DFT results

Q: What does PET-OMAD-S (machine-learned potential) give for C15b Laves phase MgCu4Sn ((001)-plane biaxial strain: +2%, cell clamped out of plane)?
A: The lowest ω_opt(Γ) (< 0 if imaginary) is 62.69 cm⁻¹.

Q: What does r2SCAN give for LaAu5F8 in I-4m2?
A: The lowest ω_opt(Γ) (< 0 if imaginary) is -36.77 cm⁻¹.